Calculated properties

Q: What does EAM (force field) give for ZrPd5Ag2 (I4/mmm) (remark: without LO-TO splitting)?
A: The highest optical phonon frequency at Γ is 215 1/cm.